With PBEsol + SOC + Landauer transport, we obtain for the Σ35 (513)[11-2] symmetric tilt grain boundary in fcc Ir (remark: the same calculation in r2SCAN missed its lab check) a specific resistance of 0.527 fΩ m², a mean electron reflection probability of 50.6 % and a Landauer conductance divided by cross-sectional area of 0.9592 ×10¹⁵ S/m².
With PBEsol + Landauer transport, we obtain for bcc-Mo(110)/O/bcc-Mo(110) with an interfacial O areal density of 21.4 nm⁻² (listed from the bottom up, close-packed rows parallel) (remark: the same calculation in r2SCAN missed its lab check on sharp joins of pure metals; an idealized interface; a lower structure may exist) a specific resistance of 3.05 fΩ m², a mean electron reflection probability of 78.4 % and a Landauer conductance divided by cross-sectional area of 0.2575 ×10¹⁵ S/m².
Calculations on the Σ17 (530)[001] symmetric tilt grain boundary in bcc W with LAK + Landauer transport (remark: the same calculation in r2SCAN missed its lab check) yield a specific resistance of 1.77 fΩ m², a mean electron reflection probability of 56.6 % and a Landauer conductance divided by cross-sectional area of 0.3188 ×10¹⁵ S/m².
Calculations on the Σ17(410) coincidence site lattice boundary between fcc rhodium grains tilted symmetrically about [001] with r2SCAN + Landauer transport (remark: this method missed its lab check; may not be converged) yield a specific resistance of 0.406 fΩ m², a mean electron reflection probability of 49.0 % and a Landauer conductance divided by cross-sectional area of 1.208 ×10¹⁵ S/m².
Calculations on the Σ7 (111) twist grain boundary in fcc Cu with LAK + Landauer transport (remark: the same calculation in r2SCAN missed its lab check) yield a specific resistance of 0.103 fΩ m², a mean electron reflection probability of 10.3 % and a Landauer conductance divided by cross-sectional area of 0.9996 ×10¹⁵ S/m².